hydroxylated α-cristobalite SiO2(101) (single silanols, 4.9 OH/nm²), band of the symmetric C-H stretch of CH3 bonded to Si (2 modes per cell) at the reacting site after the step O-H* + SiMe3(OEt) → O-SiMe2(OEt)* + CH4, 1.6 nm² cell | rev-vdW-DF2 (remark: such values missed their lab check in r2SCAN+rVV10; the product may have lower forms) | ω_harm (intensity-weighted mean) 2939 cm-1
β-Si3N4(0001) with 6.0 NH2 and 6.0 NH per nm², band of the twist of NH2 bonded to Hf and Si (mixed with the rock of NH2 bonded to Hf and Si; one mode per cell) at the reacting site after the step N-Hf(NH2)(NEtMe)2* + NH3 → N-Hf(NH2)2(NEtMe)* + HNEtMe (earlier: Hf(NEtMe)4 binds at N-H and loses NEtMe as HNEtMe, then NH3 replaces the grafted group's NEtMe with NH2, releasing HNEtMe), 1.5 nm² cell | rev-vdW-DF2 (remark: such values missed their lab check in r2SCAN+rVV10; the product may have lower forms) | ω_harm 895 cm-1
Si(110) covered with hydrogen except at the reacting site, band of the Si-Cl stretch of Cl bonded to Si (mixed with the motion of the slab's own bonds; one mode per cell) at the reacting site after the step SiCl4(g) → SiCl3* + Cl* (at two bonded surface atoms (bare Si and bare Si)), 1.3 nm² cell | rev-vdW-DF2 (remark: the product may have lower forms) | ω_harm 491 cm-1
a-InGaZnO4 with 6.9 surface OH sites per nm², band of the Zn-C stretch of CH2 bonded to C and Zn (mixed with the Ga-O stretch of O bonded to Ga, In and Zn; one mode per cell) at the reacting site before the step O-H* + O-ZnEt* → (O)2Zn* + C2H6 (earlier: ZnEt2 binds at O-H and loses Et as C2H6), 1.2 nm² cell | r2SCAN+rVV10 (remark: such values missed their lab check in r2SCAN+rVV10; one small patch, and a learned potential made the glass) | ω_harm 547 cm-1